First-principles data

The (011) surface of CuCr2O6(OH)2 (P21/c) was studied in r2SCAN+U+rVV10, where its γ$_{surf}$ equals 0.22 J m-2.